| compound | symmetry | theory | remark | formation energy [eV atom⁻¹] |
|---|---|---|---|---|
| ZrNbO4 | P4/mmm | GGA-PBE | - | -2.80 |
| In4AlSb5 | R3m | GGA-PBE | - | -0.12 |
| W2NbVS8 | No. 25 | rSCAN | doubtful: it includes the strain energy of another functional's geometry | -0.97 |
| CuTiSn | No. 186 | PET-OMat-S (machine-learned potential) | - | -0.22 |